## AlN(0001) surface with F at three-quarter coverage with respect to the top Al layer, recoil ejection of Al from the surface, kick along the outward normal to Al, 3 Al-N and 2 Al-F bonds to the surface, 1.69 Å below the highest atom, 1.00 nm² cell at 0 K
r2SCAN molecular dynamics results
remark: not checked against measurements; it passes close to another atom
min. recoil energy required for ejection: 17.5 eV
recoil-threshold to frozen-atom-removal energy ratio: 1.30

## (-111) facet of monoclinic HfO2, bare before replacement of O by 2 Cl at 0.8 nm⁻², recoil ejection of HfCl2 from the surface, whole HfCl2 group kicked away from the surface along its normal, ligands shared with neighbours included, 5 Hf-O and 3 Cl-Hf surface bonds, Hf 1.77 Å below the topmost atom, 1.31 nm² slab cell at 0 K
r2SCAN molecular dynamics results
remark: not checked against measurements; may be off, as the trajectory didn't conserve energy well; the threshold for a recoil of one of its atoms alone could be quite different
ejection threshold energy, Hf leaving as HfCl2O: 16.7 eV